[PBEsol ΔSCF on r²SCAN+rVV10 geometries] hydroxylated monoclinic HfO2(-111), with 2.3 terminal OH and 2.3 bridging OH per nm², surface Hf atom (bonded to 6 O, and to F of the adsorbate; 1.8 Å below the adsorbate-free surface's top heavy atom) beside intact adsorbed SF4, coverage 0.76 per nm² (remark: its lab check passed, but had no case like this; partly dissociated, with a bond stretched by over 18%; its calibration, in a metal, may not carry over; at best metastable, as a reacted form is lower; less sure for a transition metal in a compound): core-level Hf 4f7/2 binding energy (from the vacuum level of the adsorbate-free surface, calibrated to one measured line) = 21.14 eV